DFT results

## LuCuZn2Te4 (R3m)
HSE06 results
Nv*K* (electrons, HSE06): 6.4
effective mass m* of electrons along the axis of smallest mass from the HSE06 hybrid functional: 0.34 mₑ
me* (HSE06, heaviest direction): 2.62 mₑ
minimum vertical separation between the two lowest conduction bands near the CBM (HSE06): 1.33 eV
assured Fermi surface complexity factor for electrons from HSE06: 6.4
assured electron density-of-states effective mass (HSE06): 1.63 mₑ

## CaCdSi2As4 (I-4), carriers: holes
HSE06 results
smallest principal hole effective mass (HSE06): 0.11 mₑ
largest principal hole effective mass (HSE06): 0.60 mₑ
assured hole density-of-states effective mass (HSE06): 0.32 mₑ
p-type Fermi surface complexity factor calculated with the HSE06 hybrid functional: 1.5
assured HSE06 complexity factor for holes: 1.5
smallest HSE06 direct gap between the top two valence bands near the band edge: 0.69 eV